Computed values

Task: estimate the r2SCAN+rVV10 result for MnLiAs in P4/nmm, #129.
Answer: formation enthalpy -0.70 eV per atom

Task: estimate the HSE06 result for BC in C2/m, #12.
Answer: total magnetic moment per atom 0.00 μB/atom

Q: What does r2SCAN give for Rh2BaGeAs in I4mm, #107?
A: The calculated density is 7.53 g/cc, the signed distance to the hull of all other phases (positive above) is -13 meV per atom, the atomisation energy per atom is 4.83 eV per atom and the DOS at the Fermi level is 0.44 per eV per atom.

Task: estimate the r2SCAN result for Cu3EuBa2O7 in Pmmm, #47.
Answer: V/N 13.4 Å3/atom

Task: estimate the r2SCAN+rVV10 result for WEu2O2N2 in I4/mmm, #139.
Answer: formation enthalpy -2.12 eV per atom

Q: What does r2SCAN+rVV10 give for PdRb2Br5 in P4/mmm, #123?
A: The calculated density is 4.14 g/cc, the signed distance to the hull of all other phases (positive above) is 7 meV per atom, the atomisation energy per atom is 2.91 eV per atom and the DOS at the Fermi level is 0.09 per eV per atom.

Task: estimate the r2SCAN result for CuAsF7 in Imma, #74.
Answer: calculated density 3.58 g/cc, signed distance to the hull of all other phases (positive above) -15 meV per atom and atomisation energy per atom 3.56 eV per atom

Q: What does r2SCAN give for ReTiO4 in C2/m, #12?
A: The formation enthalpy is -2.44 eV per atom.

Task: estimate the r2SCAN+U+rVV10 result for FeI3 in C2/m.
Answer: largest site-resolved magnetic moment 3.77 Bohr magnetons, μ0M 0.00 T and energy of the lowest non-ferromagnetic order relative to the ferromagnetic state -70 meV per magnetic atom

Q: What does r2SCAN give for the (110) surface of YRh2B2C in I4/mmm?
A: The E_surf is 1.87 J m-2.

Q: What does r2SCAN give for Ta2Zr2B15 in P-6m2, #187?
A: The formation enthalpy is -0.42 eV per atom.

Q: What does PBE give for WTi4Si3 in I4/mcm, #140?
A: The formation enthalpy is -0.70 eV per atom.

Task: estimate the r2SCAN+rVV10 result for Cs2CuIrC6N6 in Fm-3m, #225.
Answer: calculated Eg (direct) 2.18 eV

Q: What does r2SCAN give for NiCaF6 in P42/m, #84 (nonmagnetic calculation)?
A: The V/N is 13.6 Å3/atom.

Q: What does r2SCAN give for SnSrRa in Pnma, #62?
A: The calculated density is 5.50 g/cc, the signed distance to the hull of all other phases (positive above) is -31 meV per atom and the atomisation energy per atom is 2.90 eV per atom.

Q: What does r2SCAN give for TaWC2 in P63/mmc?
A: The formation enthalpy is -0.31 eV per atom.

Q: What does r2SCAN+rVV10 give for RbNaPtTe2 in Pmmn?
A: The formation enthalpy is -0.84 eV per atom.

Task: estimate the DD-r2SCANH with spin-orbit coupling result for KTaF6 in Cmme.
Answer: Eg^dir − Eg (DD-r2SCANH) 0.00 eV

Q: What does r2SCAN+U give for MnCuF4 in P-1, #2?
A: The calculated energy band gap is 0.57 eV.

Task: estimate the HSE06 result for δ-SnCsI3.
Answer: calculated Eg (direct) 2.76 eV

Task: estimate the HSE06 result for CaC2 in C2/m.
Answer: calculated energy band gap 3.86 eV

Q: What does r2SCAN give for NbNa2AsO6 in Imma, #74?
A: The total magnetic moment per atom is 0.00 μB/atom.

Q: What does r2SCAN give for VAu3 in Pm-3m?
A: The K0 is 145 GPa.

Task: estimate the r2SCAN result for Pd7Gd3P4 in C2/m, #12.
Answer: calculated density 9.43 g/cc, signed distance to the hull of all other phases (positive above) 10 meV per atom, atomisation energy per atom 4.92 eV per atom and DOS at the Fermi level 0.56 per eV per atom

Q: What does r2SCAN+U give for Mn2CrO6 in P-1?
A: The V/N is 9.8 Å3/atom.

Q: What does r2SCAN give for NbTaCu2O6 in R-3, #148?
A: The formation enthalpy is -2.17 eV per atom.

Q: What does r2SCAN give for CsIrS2 in R-3m?
A: The formation enthalpy is -0.80 eV per atom.

Q: What does r2SCAN+rVV10 with independent particles and HSE06's gap give for Ag2SrSiS4 in I-42m, #121 (gap: HSE06, wavelength: 589, thickness: 500)?
A: The ε∞ (IPA) is 5.72.

Task: estimate the r2SCAN+rVV10 result for PtCs3F in R-3c, #167.
Answer: calculated energy band gap 1.87 eV

Task: estimate the r2SCAN result for Li2SO4 in Cmcm, #63.
Answer: total magnetic moment per atom 0.00 μB/atom

Q: What does r2SCAN give for Ni4Mn2Ba3As6 in I4mm, #107?
A: The total magnetic moment per atom is 0.00 μB/atom.

Task: estimate the r2SCAN result for OsTaP in Pnma, #62.
Answer: V/N 14.2 Å3/atom